DFT results

| compound | symmetry | case | functional | remark | result |
|---|---|---|---|---|---|
| ordered Hf₀.₅Zr₀.₅O₂ | Pc | defect pair of a Sr substitutional on Hf and a W substitutional on Hf, polar orthorhombic phase, Hf and Zr in alternate (001) planes, charge -2, spin 1, about C1 symmetry, nucleus: Hf with 7 O at 2.04 to 2.24 Å, 3.47 Å from the atom with the most spin | PBEsol on HSE06 geometries | - | local spin population from Voronoi analysis 0.007 electrons |
| trigonal divanadium nitride | P3̄1m | C at a vacancy trap on the N sublattice, the lowest of the inequivalent N sites, C coordinated by 6 V, vacancy formation included, C supplied by CH₄ releasing H₂, removed N to the pure element | r²SCAN | not checked against measurements | heat of solution without zero-point correction 2.66 eV; heat of solution with zero-point correction 2.12 eV |
| a Si vacancy near the interface of Si2N2O on Si(001) | - | 2.1 Å into the Si from interface 2, at a site bonded to 4 Si | HISS | one site in one model; shallow levels aren't counted | stable charge state at the Si VBM 1 e; stable charge state with the Fermi level at the conduction band minimum of Si -1 e |
| wurtzite GaN | P63mc | Al on Ga's site next to Ca on Ga's site, charge -1, atom: Al with 4 N at 1.83 to 1.91 Å, part of the defect | HSE06 ΔSCF on r²SCAN geometries | such values missed their lab check, which had only other elements | Al 2p core-level shift with respect to Al_Ga in the 0 charge state -0.59 eV |
| adsorbed CH₃Br on Si–Ti-terminated C54-TiSi₂(131) (lattice constants ordered a < b < c) | - | - | RPBE//rev-vdW-DF2 | the same calculation in rev-vdW-DF2 missed its lab check | adsorption energy (negative values indicate binding) -0.40 eV; formation energy w.r.t. CH₄(g) + HBr(g) + H₂(g) 0.44 eV |
| amorphous GaZnO_x (Ga/Zn = 1/1) | - | Zn atom (bonded to 4 O; 3.90 Å from the defect) at an O vacancy (charge 0; the missing O was bonded to 2 Ga and 1 Zn; nearest metals Zn at 1.4 Å, Ga at 1.7 Å, Ga at 3.0 Å, Ga at 3.1 Å and Ga at 3.4 Å) | r²SCAN | such values missed their lab check; a learned potential made the glass | ⁶⁷Zn quadrupole coupling constant (C_Q) 35.5 MHz; asymmetry ηQ of the quadrupole coupling tensor 0.49 |
| amorphous InGaZnO_x (In/Ga/Zn molar ratio 1/3/6) | - | Zn atom (neighbours O at 1.91, 1.93, 2.07 and 2.11 Å; nearest metal Zn at 2.88 Å; 6.22 Å from the defect) at an O vacancy holding one H (charge 0; as H on metal; the missing O was bonded to 1 In, 1 Ga and 2 Zn; nearest metals Ga at 1.9 Å, Zn at 2.0 Å, Zn at 2.3 Å, In at 2.8 Å and Ga at 3.6 Å) | r²SCAN | not checked against measurements; a learned potential made the glass; it may ionize in a larger cell; the isotropic part lacks core polarization; this form is never the stable one in HSE06 | ⁶⁷Zn isotropic hyperfine parameter A_iso 29.6 MHz; ⁶⁷Zn hyperfine tensor eigenvalue closest to zero 27.6 MHz; principal ⁶⁷Zn hyperfine coupling constant of intermediate magnitude 28.4 MHz; principal ⁶⁷Zn hyperfine coupling constant of largest magnitude 32.6 MHz |
| amorphous In-Ga oxide (In:Ga = 1:1) | - | O atom (bonded to 2 In and 2 Ga at 1.85 to 2.50 Å), defect-free, quenched sample 5 | r²SCAN with semicore states | such values missed their lab check; a learned potential made the glass | ¹⁷O quadrupolar coupling constant C_Q 3.60 MHz |
| amorphous InGaZnO_x (In/Ga/Zn molar ratio 10/1/1) | - | In atom (bonded to 5 O; 2.64 Å from the defect) at interstitial H (charge -1; as a hydroxyl; nearest metals In at 2.6 Å, In at 2.6 Å, In at 2.8 Å, In at 2.9 Å and Zn at 2.9 Å) | r²SCAN | not checked against measurements; a learned potential made the glass; metals trap two of the electrons, and in HSE06 such forms are almost never as stable as charge +1; includes a lasting rearrangement of the glass; without the cell's charged background, about 0.2 eV higher per unit of positive charge; with the core hole its sign may differ | In 1s binding energy shift without final-state effects, relative to the In average in the defect-free film -0.15 eV; initial-state In 1s core-level shift (CLS) from the same atom's binding energy in the pristine structure -0.11 eV |
| bilayer of GaSe-type GaInS2 (S-In-Ga-S from the bottom) on GaSe in AbbA BaaB stacking | - | site order bottom to top, uppercase = anion, coherently strained layers | rev-vdW-DF2 | not checked against measurements | vacuum-aligned VBM (upper-side vacuum) -5.675 eV; vacuum-aligned CBM (top-side vacuum reference) -4.613 eV |
| interstitial H near the interface of Al2O3 on cation-terminated In0.5Ga0.5As(001) | - | 0.1 Å into the amorphous Al2O3 from interface 1, the upper cation-terminated (001) face of In0.5Ga0.5As against Al2O3, bonded to 1 O at charge +1, bonded to 1 O at charge -1 | HSE | one site in one model; one charge is only metastable; the H stays a proton, with its electrons on the stack's own atoms; its depth differs with its charge; this method missed its lab check; includes rebonding | vertical CTL from q = 0 to q = +1 with respect to the In₀.₅Ga₀.₅As VBM 0.25 eV; Franck-Condon relaxation energy in charge state +1 after the vertical transition from 0 1.07 eV; ΔQ (+1/0) 12.7 amu^½ Å |
| SiO₂(101) (α-cristobalite, single SiOH: 4.9 nm⁻²) | - | Cu atom (in C5H7CuO2; bonded to 2 O, and to O of the surface) of the adsorbed product of the step O-H* + Cu(acac)2 → O-Cu(acac)* + Hacac, at a coverage of 0.61/nm² | PBEsol ΔSCF on r²SCAN+rVV10 geometries | not checked against measurements; the product may have lower forms; less sure, as electrons probably drifted into a level that the hole pulls down; about the mean of a spin-split line; less sure for a transition metal in a compound | core-level Cu 2p3/2 binding-energy shift (relative to Cu bonded to 2 O and 2 C in gaseous Cu(hfac)(vtms)) -0.61 eV |